Simulation summary

According to scalar-relativistic PBE0, an isolated pair of neutral Na and Ar atoms (lowest electronic state found, relative to the separate atoms) (remark: not checked against measurements) has an interaction energy at a separation of 0.9 Å of 80.05 eV, an interaction energy at a separation of 1 Å of 57.13 eV, an interaction energy at a separation of 1.1 Å of 41.69 eV, an interaction energy at a separation of 1.2 Å of 30.20 eV, an interaction energy at a separation of 1.3 Å of 21.43 eV and an interaction energy at a separation of 1.4 Å of 14.93 eV.
At the r²SCAN+rVV10 level, the reaction Sc* + F* + Zn(C2H5)2(g) → Sc(C2H5)* + ZnF(C2H5)(g) at a top Sc atom (originally bonded to 5 F) on ScF3(100) surface at its five-coordinated site (1.62 nm² supercell) (remark: not checked against measurements) shows a reaction energy ΔE for taking up the ligand of 1.64 eV.
At the HSE level, Ni adatom on free-standing monolayer 2H-WSe2 (remark: not checked against measurements) shows a binding energy of the free neutral atom to the sheet (positive if bound) of 1.35 eV.
According to r²SCAN on r²SCAN+rVV10 geometries, a surface C atom (bonded to 3 H, and to N of the adsorbate; 2.4 Å above the adsorbate-free surface's top heavy atom) beside reacted NF3 (split into CH3F2N (with CH3 from the slab, with no bond to the surface) and F (on Si)) on CH3-functionalized a-SiO2 with 4.1 Si-CH3 sites per nm² (θ = 0.69 nm⁻²) (remark: one small patch, and a learned potential made the glass; other products may be lower) has a ground-state QTAIM charge of C of 0.31 e and a Bader charge on core-ionised C, counting the hole's positive charge of -0.79 e.